MgCu2-type SrPd₂, on the lattice of SrRh2 by DFT (r2SCAN) → lowest Γ-point phonon frequency excluding acoustic modes (imaginary reported as negative) 81.86 cm-1
Zr₄Hf₃N₇ [C2/m, monoclinic] by DFT-PBEsol → volume per atom 11.6 Å³/atom
ZrTiSe₂Te₂ [P2/m, monoclinic], -2.4% biaxial strain in the (001) plane by DFT (LDA) → N(E) within ~0.2 eV of E_F 0.319 states/eV per atom, strain-induced change in total energy 8.305 meV/atom, mean in-plane stress σ_∥ (positive = tensile) -2.320 GPa
NiAgAl₂ [R3m, rhombohedral], -3% biaxial strain in the (0001) plane by DFT-PBE (remark: doubtful) → strain-induced change in total energy 18.78 meV/atom
hcp Ag [P63/mmc], -2% biaxial strain in the (0001) plane by DFT (LDA) → N(E) within ~0.2 eV of E_F 0.286 states/eV per atom, average band velocity magnitude at E_F 13.16 10⁵ m/s, mean in-plane stress σ_∥ (positive = tensile) -5.151 GPa
TaTi₂VO₈ [Cm, monoclinic] by DFT-PBE → highest spin moment of any atom 1.903 μ_B
La2NiCuSb4 [P-4m2] by PET-OMat-S (machine-learned potential) → c11 112.1 GPa, c12 41.12 GPa, c13 49.84 GPa, c33 80.66 GPa, c44 -54.61 GPa
ScVAs2Br2 [Pm], +0.5% uniaxial strain along [010] by PBE+D3(BJ) (remark: doubtful) → hole effective mass m_h* harmonically averaged over directions 2.351 mₑ
ordered Hf₀.₅Ti₀.₅Se₂ [P2₁/m, monoclinic] by PBEsol+U+D3(BJ)-ATM → lowest Γ-point phonon frequency excluding acoustic modes (imaginary reported as negative) 44.46 cm-1
PtPdSi₂ [P2₁/m, monoclinic] by LAK (remark: doubtful: it includes the strain energy of another functional's geometry) → E_form -0.47 eV atom⁻¹
ordered CdSe₀.₅Te₀.₅ [R3m, rhombohedral], on the lattice of Hg2SeTe by PET-OMat-S (machine-learned potential) → bulk modulus K 34 GPa
AgSbF4 [Cmmm] by GW (G0W0 from PBE) → computed bandgap energy 3.51 eV